Calculated properties

Calculations on Zn2PdIrS5 [P1] with r2SCAN+rVV10 yield a ρ_calc of 6.00 g/cm^3, a decomposition energy ΔE_d (compound minus competing phases) of 77 meV/atom, an energy of cohesion of 4.06 eV/atom and a Fermi-level density of states of 0.05 per eV per atom. With r²SCAN, we obtain for Nb5Co3 [Cmmm] a ρ_calc of 8.62 g/cm^3, an energy of cohesion of 5.84 eV/atom and a Fermi-level density of states of 0.679 per eV per atom. With r²SCAN, we obtain for Ba5Zr2P3 [Imma] a ρ_calc of 4.15 g/cm^3, a decomposition energy ΔE_d (compound minus competing phases) of 198 meV/atom, an energy of cohesion of 3.96 eV/atom and a Fermi-level density of states of 0.74 per eV per atom. With r2SCAN+rVV10, we obtain for Ag5PO4 [I-4] a ρ_calc of 7.40 g/cm^3, a decomposition energy ΔE_d (compound minus competing phases) of 158 meV/atom, an energy of cohesion of 3.92 eV/atom and a Fermi-level density of states of 0.04 per eV per atom. Calculations on LaMnF6 [P2_1/m] with r2SCAN+U yield a ρ_calc of 4.73 g/cm^3 and a decomposition energy ΔE_d (compound minus competing phases) of 35 meV/atom. Calculations on Mn2Ga3 [I4/mmm] with r²SCAN yield a ρ_calc of 7.29 g/cm^3, a decomposition energy ΔE_d (compound minus competing phases) of 89 meV/atom, an energy of cohesion of 3.11 eV/atom and a Fermi-level density of states of 0.29 per eV per atom. Calculations on CoPt2IrTe6 [R3m] with GGA-PBEsol yield a ρ_calc of 10.31 g/cm^3 and a Fermi-level density of states of 0.59 per eV per atom. With r²SCAN, we obtain for CuVO3 [R3c] a ρ_calc of 5.45 g/cm^3, a decomposition energy ΔE_d (compound minus competing phases) of 62 meV/atom and an energy of cohesion of 5.27 eV/atom. Calculations on Ta3SiBi2 [Cm] with r2SCAN+rVV10 yield a ρ_calc of 11.91 g/cm^3, a decomposition energy ΔE_d (compound minus competing phases) of 94 meV/atom, an energy of cohesion of 6.05 eV/atom and a Fermi-level density of states of 0.48 per eV per atom. With r²SCAN, we obtain for La3AgO5 [Pnma] a ρ_calc of 6.25 g/cm^3, a decomposition energy ΔE_d (compound minus competing phases) of 40 meV/atom and an energy of cohesion of 6.28 eV/atom. Calculations on Cr3Si4O12 [P1] with r2SCAN+U+rVV10 yield a ρ_calc of 3.43 g/cm^3 and a decomposition energy ΔE_d (compound minus competing phases) of 67 meV/atom. With r²SCAN, we obtain for RuO(PO4) [C2/c] a ρ_calc of 4.17 g/cm^3, a decomposition energy ΔE_d (compound minus competing phases) of -25 meV/atom and an energy of cohesion of 5.08 eV/atom.